DFT results

r2SCAN+U+rVV10 predicts that KMnSn2Cl8 (P-1, #2) has a volume of 26.7 Å³ per atom.

r2SCAN+rVV10 predicts that Ca3GaSb3 (Pnma, #62) has a computed band gap with spin-orbit coupling of 0.12 eV.

r²SCAN gives Mg5Au4In (P4/mmm) a computed band gap of 0.00 eV.

r2SCAN+rVV10 shifted to the HSE06 gap predicts that ordered Sr0.5Ca0.5Br2 (P2/m, #10) has a refractive index at long wavelengths of 1.75, an electronic permittivity of 3.07, a refractive index at 589 nm of 1.78, a birefringence at long wavelengths of 0.031, a birefringence at 589 nm of 0.033 and a Abbe number of 35.

r2SCAN+SOC gives H2S (Pbcm) a valence spin splitting of 0.00 meV, a valence spin splitting coefficient α of 0.00 eV Å, a conduction spin splitting of 0.00 meV and a conduction spin splitting coefficient α of 0.00 eV Å.

r²SCAN gives Y4ZrCu5 (P4/mmm, #123) a states at the Fermi level per eV per atom of its element (Y 4d) of 0.78, a states at the Fermi level per eV per atom of its element (Zr 4d) of 1.43 and a states at the Fermi level per eV per atom of its element (Cu 3d) of 0.12.

r²SCAN predicts that CuSi2P3 (Cc) has a mean electron effective mass of 0.38 electron masses.

r²SCAN predicts that the Mössbauer signal from 119Sn nuclei in LaNiRhSnSb (P4/nmm, #129) has an isomer shift against CaSnO3 or SnO2 (Sn) of 1.67 mm/s, a quadrupole splitting (Sn) of 0.28 mm/s, a field gradient Vzz (Sn) of -3.33 ×10²¹ V/m² and a field gradient's asymmetry (Sn) of 0.00.

r²SCAN predicts that Rb2IrNb3O12 (R-3m, #166) has an electrons per atom (filled shells, Rb 4p) of 6.0, a band centre from the Fermi level (filled shells, Rb 4p) of -9.68 eV, an electrons per atom (filled shells, Ir 5d) of 5.8, a band centre from the Fermi level (filled shells, Ir 5d) of -5.77 eV, an electrons per atom (filled shells, Nb 4d) of 2.5 and a band centre from the Fermi level (filled shells, Nb 4d) of -3.93 eV.

r2SCAN+rVV10 gives Ca3LuSb3 (Cc, #9) a computed least direct gap of 1.07 eV and a computed band gap with spin-orbit coupling of 0.62 eV.

r2SCAN+rVV10 predicts that C10H8N2 (P21/c) has a field gradient Vzz (N) of -0.93 ×10²¹ V/m², a field gradient's asymmetry (N) of 0.57, a quadrupole coupling size (N) of 0.458 MHz and a highest NQR line (N) of 0.409 MHz.

r²SCAN gives Y2Ag2Al3 (Cmcm, #63) a states at the Fermi level per eV per atom of its element (Y 4d) of 0.97, a states at the Fermi level per eV per atom of its element (Ag 4d) of 0.11 and a states at the Fermi level per eV per atom of its element (Al 3p) of 0.59.